First-principles data

r2SCAN predicts that substitutional Pt on the Ge site in rutile germanium oxide (charge 0, atom: O with 2 Ge at 1.86 to 1.89 Å and 1 Pt at 1.98 Å, 2.0 Å from the defect) has a Bader charge of O (ground state) of -1.14 e and a change in the Bader charge of O (from the perfect crystal) of 0.15 e. r2SCAN on r2SCAN+rVV10 geometries predicts that an O atom (bonded to C, and to Zr of the surface) of intact adsorbed dicobalt hexacarbonyl tert-butylacetylene on hydroxylated monoclinic ZrO2(-111) surface (4.5 bridging OH/nm²) (coverage 0.75 × 10¹⁴ cm⁻²) (remark: at best metastable, as a reacted form is lower; less sure, as electrons probably drifted into a level that the hole pulls down) has a Bader charge of O (with the core hole, counting its charge) of -0.73 e and an adsorbate's gain of Bader electrons with the core hole (which overstates the charge transfer) of 0.09. r2SCAN on r2SCAN+rVV10 geometries gives a surface O atom (bonded to H and Hf, and to B of the adsorbate; donating an H bond to O; 1.2 Å below the adsorbate-free surface's top heavy atom) beside intact adsorbed BMe3 on a-HfO2 functionalized with OH at 6.7 groups/nm² (coverage 0.84 × 10¹⁴ cm⁻²) (remark: one small patch, and a learned potential made the glass) a Bader charge of O (ground state) of -1.40 e and a Bader charge of O (with the core hole, counting its charge) of -0.86 e. r2SCAN on r2SCAN+rVV10 geometries gives an O atom (in C8H24N4O3Ta; bonded to C, O and Ta) of the adsorbed product of the step O-Ta(NMe2)4* + O3 → O-Ta(NMe2)3(NMeCH2-OOOH)* (earlier: Ta(NMe2)5 binds at O-H and loses NMe2 as HNMe2) on α-cristobalite SiO2(101) with 4.9 single silanols per nm² (coverage 0.61 per nm²) (remark: the product may have lower forms) a Bader charge of O (ground state) of -0.62 e. r2SCAN on r2SCAN+rVV10 geometries predicts that a surface O atom (bonded to 2 Ti, and to Ti of the adsorbate; 1.1 Å below the adsorbate-free surface's top heavy atom) beside the adsorbed product of the step O-TiBr3* + H2O → O-TiBr2(OH)* + HBr (earlier: TiBr4 binds at O-H and loses Br as HBr) on hydroxyl-covered anatase TiO2(001) with a terminal OH density of 4.7 × 10¹⁴ cm⁻² (coverage 0.78 × 10¹⁴ cm⁻²) (remark: the real surface's full reconstruction is left out; the product may have lower forms) has a Bader charge of O (ground state) of -1.15 e and a Bader charge of O (with the core hole, counting its charge) of -0.75 e. r2SCAN predicts that substitutional Al on the Ga site paired with substitutional Ti on the Ga site in monoclinic gallia (charge +1, on the Ga site with 6 O at 1.94 to 2.07 Å, atom: O with 1 Ga at 1.88 Å, 1 Ti at 1.89 Å and 1 Al at 1.96 Å, 1.9 Å from the defect) has a Bader charge of O (ground state) of -1.31 e and a change in the Bader charge of O (from the perfect crystal) of -0.01 e. r2SCAN on r2SCAN+rVV10 geometries gives a surface O atom (bonded to H and 2 Al, and to Al of the adsorbate; donating an H bond to O; 0.1 Å above the adsorbate-free surface's top heavy atom) beside the adsorbed product of the step O-AlEt2* + H2O2 → O-AlEt(OEt)* + H2O (earlier: AlEt3 monomer binds at O-H and loses Et as C2H6) on hydroxylated α-Al2O3(0001) slab carrying 15.3 bridging OH groups per square nanometer of surface (coverage 0.73 × 10¹⁴ cm⁻²) (remark: the product may have lower forms) a Bader charge of O (ground state) of -1.56 e and a Bader charge of O (with the core hole, counting its charge) of -0.94 e. r2SCAN on r2SCAN+rVV10 geometries predicts that a surface O atom (bonded to Zn, and to Si of the adsorbate; accepting an H bond from O; 0.7 Å above the adsorbate-free surface's top heavy atom) beside reacted Si2Cl6 (split into Cl5Si2 (on O) and Cl (on Zn)) on hydroxylated (0001) surface of wurtzite ZnO with 5.6 bridging OH groups per nm² (coverage 0.92 × 10¹⁴ cm⁻²) (remark: the slab has an unscreened polarization field; other products may be lower) has a Bader charge of O (ground state) of -1.50 e and a Bader charge of O (with the core hole, counting its charge) of -0.88 e. r2SCAN predicts that substitutional F on the O site paired with substitutional Zr on the La site in A-lanthanum(III) oxide (charge q = 0, host site O (CN 6, d(O–La) = 2.73 Å)) has a Bader charge of O (one atom 4.3 Å from the defect's centre) of -1.37 e and a Bader charge of La (one atom 5.1 Å from the defect's centre) of 2.08 e.